[optB88-vdW] monoclinic aluminum monoselenide (C2/m), atomically thin sheet, 2-layer slab: ionization potential = 5.12 eV
[HSE06@PBE] zinc-blende boron arsenide, (110) slab, t_film = 16.9 Å: ionization potential = 5.40 eV
[DFT-LDA] rhombohedral GeSb2Se2Te2 (R3m), atomically thin sheet, 1-layer slab (remark: doubtful): ionization potential = 5.95 eV
[HSE06@PBE] diamond cubic Si (Fd-3m), (111) surface, 15.7 Å film, hydrogen-capped: ionization potential = 5.06 eV
[r²SCAN] rhombohedral Cd5SeTe4 (R3m), (010) slab, t_film = 4.5 Å: ionization potential = 5.62 eV
[HSE06@PBE] tetragonal Pb5S4Te (I4/m), (110) slab, t_film = 13.4 Å: ionization potential = 4.56 eV
[PBE+D3] orthorhombic CdSSe4Zn4 (Imm2), (100) slab, t_film = 8.2 Å: ionization potential = 5.89 eV
[GGA-PBEsol] rhombohedral CSi6Sn (R3m), (11-20) slab, t_film = 3.8 Å: ionization potential = 4.71 eV
[WC] Cd2PbBr6, sheet: ionization potential = 6.92 eV
[GGA-PBEsol] GeSiO4 (P-421m), (001) surface, 5.6 Å film: ionization potential = 8.03 eV
[r²SCAN] stishovite (silicon dioxide), (001) slab, t_film = 5.4 Å: ionization potential = 8.32 eV; vs experiment: SiO2 (amorphous): ionisation energy = 9.4 eV
[GGA-PBE] zinc-blende GaN (F-43m), (110) surface, 6.4 Å film: ionization potential = 5.77 eV; vs experiment: GaN (P63mc): ionisation energy = 7.5 eV (p-type; sum of electron affinity and band gap)
[rev-vdW-DF2] InTaS2Se2 (P21/c), (001) surface, 9.5 Å film: ionization potential = 4.88 eV
[HSEsol] trigonal CdHgSeTe (P3m1), (11-20) slab, t_film = 11.4 Å: ionization potential = 5.73 eV
[HSE] tungsten disulphide, neutral missing W atom in a sheet, supercell size: 36 atoms: ionization potential = 6.11 eV
[HSE06@PBE] monoclinic GeSe2Sn (P2_1/m), atomically thin sheet, 1-layer slab: ionization potential = 5.02 eV